Computed values

Within HISS, substitutional vanadium on the Al site in corundum (alumina) (total magnetic moment 0 μB for q = +2 and 1 μB for q = +1) (remark: such barriers missed their lab check, and real ones can be far lower) is found to have a classical capture barrier from the configuration-coordinate curves (hole capture at charge +1) of 0.00 eV and a Marcus capture barrier (hole capture at charge +1) of 0.00 eV.
Ti on Si's site next to a vacancy of N in β-Si3N4 (P63/m) (on the N site with 3 Si neighbours at a mean 1.74 Å, net spin 1 μB at charge -2 and 2 μB at charge -3) was studied in HSE06 hybrid DFT (remark: the spin is unsure; such barriers missed their lab check, and real ones can be far lower), where its classical capture barrier from the configuration-coordinate curves (electron capture at charge -2) equals 0.07 eV and its Marcus capture barrier (electron capture at charge -2) equals 0.07 eV.
Within HSE06 hybrid DFT, an In interstitial in ZB indium phosphide (total magnetic moment 0 μB for q = +3 and 1 μB for q = +2) (remark: such barriers missed their lab check, and real ones can be far lower) is found to have a classical capture barrier from the configuration-coordinate curves (electron capture at charge +3) of 0.65 eV, a Marcus capture barrier (electron capture at charge +3) of 0.41 eV, a classical capture barrier from the configuration-coordinate curves (hole capture at charge +2) of 0.22 eV and a Marcus capture barrier (hole capture at charge +2) of 0.26 eV.
Au on Ti's site in rutile TiO2 (P42/mnm) (net spin 0 μB at charge -1 and 1 μB at charge -2) was studied in r2SCAN meta-GGA (remark: depends on the cell's size; a lower state was found; such barriers missed their lab check, and real ones can be far lower), where its classical capture barrier from the configuration-coordinate curves (electron capture at charge -1) equals 0.01 eV and its Marcus capture barrier (electron capture at charge -1) equals 0.01 eV.
Within HISS, a Hf-site vacancy in HZO (No. 7) (total magnetic moment 0 μB for q = -2 and 1 μB for q = -3, metastable configuration at q = -3) (remark: a lower electronic state was found; one charge is never the lowest (negative U); one vibration describes it poorly; from an extrapolated curve; such barriers missed their lab check, and real ones can be far lower) is found to have a classical capture barrier from the configuration-coordinate curves (electron capture at charge -2) of 0.15 eV and a Marcus capture barrier (electron capture at charge -2) of 0.01 eV.
Interstitial C in monoclinic ZrO2 (P21/c) (net spin 0 μB at charge +2 and 1 μB at charge +1) was studied in HSE06 hybrid DFT (remark: one charge is never the lowest (negative U); from an extrapolated curve; such barriers missed their lab check, and real ones can be far lower), where its classical capture barrier from the configuration-coordinate curves (electron capture at charge +2) equals 0.04 eV.
Substitutional Ni on the Y site in C-type yttrium oxide (Y sublattice position coordinated by 6 O atoms, mean separation 2.28 Å, total spin magnetization 1 μB (charge state 0), 2 μB (charge state -1)) was studied in r2SCAN meta-GGA (remark: the carrier changes its orbital on the way; such barriers missed their lab check, and real ones can be far lower), where its classical capture barrier from the configuration-coordinate curves (electron capture at charge 0) equals 0.98 eV and its Marcus capture barrier (electron capture at charge 0) equals 1.23 eV.
Within r2SCAN meta-GGA, substitutional Be on the Si site adjacent to substitutional Cl on the C site in 4H-silicon carbide (hexagonal C site plus cubic (k) Si site, M(q = 0) = 1 μ_B, M(q = -1) = 0 μ_B) (remark: depends on the cell's size; from an extrapolated curve; such barriers missed their lab check, and real ones can be far lower) is found to have a classical capture barrier from the configuration-coordinate curves (hole capture at charge -1) of 1.78 eV.
Substitutional K on the Ga site in monoclinic gallium oxide (Ga sublattice position coordinated by 6 O atoms, mean separation 2.00 Å, total spin magnetization 1 μB (charge state -1), 0 μB (charge state -2)) was studied in DD-r²SCAN (remark: one charge is never the lowest (negative U); the host also self-traps holes; from an extrapolated curve; such barriers missed their lab check, and real ones can be far lower), where its classical capture barrier from the configuration-coordinate curves (hole capture at charge -2) equals 0.33 eV.
A substitutional S impurity adjacent to a substitutional Sb impurity in silicon-I (total magnetic moment 0 μB for q = +1 and 1 μB for q = 0) was studied in HISS (remark: it has rearranged away from the named sites; depends on the cell's size; from an extrapolated curve; such barriers missed their lab check, and real ones can be far lower), where its classical capture barrier from the configuration-coordinate curves (electron capture at charge +1) equals 0.01 eV.
Within DD-r²SCAN, substitutional Ca on the Ga site adjacent to substitutional Mn on the Ga site in hexagonal gallium nitride (total magnetic moment 2 μB for q = +1 and 3 μB for q = 0) (remark: from an extrapolated curve; such barriers missed their lab check, and real ones can be far lower) is found to have a classical capture barrier from the configuration-coordinate curves (electron capture at charge +1) of 1.12 eV.
Within HISS, substitutional La on the Hf site adjacent to substitutional Zr on the Hf site in monoclinic hafnium oxide (No. 14) (total magnetic moment 3 μB for q = +2 and 2 μB for q = +1) (remark: the host also self-traps holes; from an extrapolated curve; such barriers missed their lab check, and real ones can be far lower) is found to have a classical capture barrier from the configuration-coordinate curves (hole capture at charge +1) of 0.07 eV and a Marcus capture barrier (hole capture at charge +1) of 0.08 eV.
Within DD-r²SCAN, substitutional N on the O site in cubic indium oxide (total magnetic moment 0 μB for q = +5 and 1 μB for q = +4) (remark: it has rearranged away from the named sites; an unsure charge correction; the same atoms are lower as another defect; the host also self-traps holes; such barriers missed their lab check, and real ones can be far lower) is found to have a classical capture barrier from the configuration-coordinate curves (hole capture at charge +4) of 0.18 eV and a Marcus capture barrier (hole capture at charge +4) of 0.17 eV.
An interstitial O atom in wurtzite aluminum nitride (No. 186) (total magnetic moment 1 μB for q = -1 and 0 μB for q = -2, metastable configuration at q = -2) was studied in r2SCAN meta-GGA (remark: one charge is never the lowest (negative U); one vibration describes it poorly; such barriers missed their lab check, and real ones can be far lower), where its classical capture barrier from the configuration-coordinate curves (electron capture at charge -1) equals 0.07 eV, its Marcus capture barrier (electron capture at charge -1) equals 0.09 eV, its classical capture barrier from the configuration-coordinate curves (hole capture at charge -2) equals 1.00 eV and its Marcus capture barrier (hole capture at charge -2) equals 0.16 eV.
Substitutional vanadium on the Mg site in rock salt magnesium oxide (total magnetic moment 1 μB for q = +2 and 2 μB for q = +1) was studied in HSE06 hybrid DFT (remark: such barriers missed their lab check, and real ones can be far lower), where its classical capture barrier from the configuration-coordinate curves (electron capture at charge +2) equals 2.29 eV, its Marcus capture barrier (electron capture at charge +2) equals 2.36 eV and its Marcus capture barrier (hole capture at charge +1) equals 0.06 eV.
Substitutional Co on the La site in A-lanthanum oxide (total magnetic moment 4 μB for q = 0 and 3 μB for q = -1) was studied in HISS (remark: such barriers missed their lab check, and real ones can be far lower), where its classical capture barrier from the configuration-coordinate curves (electron capture at charge 0) equals 1.01 eV and its Marcus capture barrier (electron capture at charge 0) equals 0.85 eV.
Substitutional S on the O site in wurtzite zinc oxide (total magnetic moment 0 μB for q = +2 and 1 μB for q = +1) was studied in DD-r²SCAN (remark: one charge is never the lowest (negative U); one vibration describes it poorly; such barriers missed their lab check, and real ones can be far lower), where its classical capture barrier from the configuration-coordinate curves (hole capture at charge +1) equals 0.93 eV.
Substitutional Hf on the In site adjacent to a Ga-site vacancy in IGZO (No. 10) (cation-ordered, 6-fold O-coordinated In site at a mean 2.19 Å, total moment 0 μB (charge +2) and 1 μB (charge +1), metastable at charges +2 and +1) was studied in HISS (remark: the same atoms are lower as another defect; the spin is unsure; may be a broken-symmetry spin state; an unsure charge correction; from an extrapolated curve; such barriers missed their lab check, and real ones can be far lower), where its classical capture barrier from the configuration-coordinate curves (electron capture at charge +2) equals 0.32 eV and its classical capture barrier from the configuration-coordinate curves (hole capture at charge +1) equals 0.00 eV.
S on O's site next to Zr on Si's site in alpha-quartz SiO2 (P3221) (net spin 0 μB at charge +2 and 1 μB at charge +1, in a metastable form at charge +2) was studied in HISS (remark: it has rearranged away from the named sites; a lower electronic state was found; one vibration describes it poorly; from an extrapolated curve; such barriers missed their lab check, and real ones can be far lower), where its classical capture barrier from the configuration-coordinate curves (electron capture at charge +2) equals 2.32 eV.
Within HSE06 hybrid DFT, a vacancy of O in cubic Sc2O3 (Ia-3) (net spin 0 μB at charge 0 and 1 μB at charge -1) (remark: such barriers missed their lab check, and real ones can be far lower) is found to have a classical capture barrier from the configuration-coordinate curves (electron capture at charge 0) of 0.08 eV and a Marcus capture barrier (electron capture at charge 0) of 0.08 eV.
A substitutional S impurity adjacent to an interstitial H atom in diamond (carbon) (total magnetic moment 1 μB for q = 0 and 0 μB for q = -1) was studied in r2SCAN meta-GGA (remark: one charge would lose its carrier to a band; such barriers missed their lab check, and real ones can be far lower), where its classical capture barrier from the configuration-coordinate curves (electron capture at charge 0) equals 0.19 eV and its Marcus capture barrier (electron capture at charge 0) equals 0.19 eV.